Simulation summary

We ran PBEsol on Ag2CuTa in P4/mmm and found that its V/N is 15 Å3/atom.